The reaction O-Hf(NEtMe)3* + AcOH → O-Hf(NEtMe)2(OAc)* + HNEtMe (co-reactant's ligand exchange; following O-H* + Hf(NEtMe)4 → O-Hf(NEtMe)3* + HNEtMe; the grafted Hf is bonded to one O and one OH of the surface) on α-cristobalite SiO2(101) with 4.9 Q3 silanols (single Si-OH) per nm² (surface supercell of 1.63 nm²) was studied in RPBE//r2SCAN+rVV10 (remark: not checked against measurements; other bonds change too), where its reaction energy from separated reactants to separated products equals -1.76 eV and its reaction energy ΔE, separated reactants → adsorbed products (before desorption) equals -0.63 eV.

Within r2SCAN+rVV10, the reaction Ru(chd)(CO)3 → C9H7O3Ru* + H* (by C-H scission; Ru(chd)(CO)3 = tricarbonyl(1,3-cyclohexadiene)ruthenium) at a full inhibitor layer of 3-hexyne (bound by hexyne → C6H9* + ½ H2; 3.2 per nm²), less one molecule per cell, on clean (0001) facet of Ru (supercell area of 1.57 nm²) (remark: not checked against measurements; a product has no bond to the surface, and might desorb) is found to have a reaction energy to the adsorbed products, relative to the separated reactants of 0.39 eV.